Compound	Case	Method	Total spin magnetic moment of the cell [Bohr magnetons]	Largest local spin magnetic moment μ_spin [Bohr magnetons]
beta-trisilicon tetranitride	neutral nitrogen vacancy (V_N) (site 1 of 2), periodic cell with 28 atoms	LDA	1	0.259